r²SCAN+rVV10 predicts that orthorhombic Ba<sub>3</sub>Pt<sub>2</sub>Sb<sub>3</sub> (space group Cmcm) has a reflectance (450 nm) of 40 %, a reflectance (550 nm) of 36 %, a reflectance (633 nm) of 30 % and a reflectance (650 nm) of 30 %.
r²SCAN+rVV10 predicts that orthorhombic LaSb<sub>2</sub>Sn<sub>2</sub> (space group Cmcm) has a reflectance (450 nm) of 62 %, a reflectance (550 nm) of 63 %, a reflectance (633 nm) of 63 % and a reflectance (650 nm) of 63 %.
r²SCAN predicts that tetragonal Ag<sub>2</sub>AlHf<sub>2</sub>InPd<sub>2</sub> (space group P-4m2) has a reflectance (450 nm) of 40 %, a reflectance (550 nm) of 40 %, a reflectance (633 nm) of 52 % and a reflectance (650 nm) of 53 %.
r²SCAN predicts that TbCuAl (space group P-62m) has a reflectance (450 nm) of 53 %, a reflectance (550 nm) of 53 %, a reflectance (633 nm) of 53 % and a reflectance (650 nm) of 54 %.
r²SCAN predicts that WC-type ruthenium monoboride has a reflectance (450 nm) of 42 %, a reflectance (550 nm) of 44 %, a reflectance (633 nm) of 48 % and a reflectance (650 nm) of 48 %.
r²SCAN gives rhombohedral Rh<sub>4</sub>ZnZr<sub>3</sub> (space group R-3m) a reflectance (450 nm) of 46 %, a reflectance (550 nm) of 40 %, a reflectance (633 nm) of 41 % and a reflectance (650 nm) of 42 %.
r²SCAN gives orthorhombic Dy<sub>2</sub>Ge<sub>5</sub>Ru<sub>3</sub> (space group Ibam) a reflectance (450 nm) of 44 %, a reflectance (550 nm) of 45 %, a reflectance (633 nm) of 43 % and a reflectance (650 nm) of 44 %.
r²SCAN gives tetragonal CaPd<sub>4</sub>Pt<sub>2</sub> (space group I4/mmm) a reflectance (450 nm) of 53 %, a reflectance (550 nm) of 56 %, a reflectance (633 nm) of 61 % and a reflectance (650 nm) of 62 %.
r²SCAN gives tetragonal AlCoNiZn (space group P4mm) a reflectance (450 nm) of 47 %, a reflectance (550 nm) of 53 %, a reflectance (633 nm) of 59 % and a reflectance (650 nm) of 60 %.
r²SCAN predicts that cubic NiPSe (space group P2<sub>1</sub>3) has a reflectance (450 nm) of 51 %, a reflectance (550 nm) of 48 %, a reflectance (633 nm) of 43 % and a reflectance (650 nm) of 43 %.
r²SCAN gives Sc4CuAu2Zn (space group R-3m) a reflectance (450 nm) of 35 %, a reflectance (550 nm) of 33 %, a reflectance (633 nm) of 41 % and a reflectance (650 nm) of 43 %.
r²SCAN predicts that orthorhombic Hf<sub>2</sub>SnZr (space group Cmcm) has a reflectance (450 nm) of 50 %, a reflectance (550 nm) of 50 %, a reflectance (633 nm) of 52 % and a reflectance (650 nm) of 52 %.